Computed values

Within DFT-LDA, ZrMoN2 [P-3m1] (P = 2.5 GPa) (remark: doubtful) is found to have a DOS near E_F (about ±0.2 eV) of 0.309 states/eV per atom. ordered Mg0.5Zn0.5O [R-3m] ((0001) biaxial strain, ε_∥ = -1.5%, ε_⊥ = 0) was studied in DFT-LDA, where its wavenumber of the lowest-lying optical phonon at the Brillouin zone centre (negative if imaginary) equals 182.9 1/cm. InScAl4N6 [P3m1] was studied in PET-MAD-S 1.6 (machine-learned potential), where its bulk modulus B_0 equals 179 GPa. ordered Ge0.5Si0.5O2 [Cmmm] (+3.38% shear, axes [001] and [100]) was studied in GGA-PBEsol, where its energy relative to the unstrained structure equals 6.490 meV atom⁻¹ and its τ_shear equals 7.150 GPa. Within SevenNet-0 (machine-learned potential), Heusler LiIrGa2 ((001) in-plane biaxial strain of +1.5%) is found to have an energy relative to the unstrained structure of -0.316 meV atom⁻¹ and an average in-plane stress (tensile positive) of -0.323 GPa. FePt2Ni [P4/mmm] was studied in GGA-PBE, where its magnetic moment per atom equals 1.2 μB per atom. PbZnO2 [P4/nmm] ((001) in-plane biaxial strain of +2%) was studied in DFT-LDA, where its hole effective mass m_h* harmonically averaged over directions equals 0.796 m_0. PbAl2B2O7 [R32] was studied in r2SCAN meta-GGA, where its V/N equals 14 A^3/atom.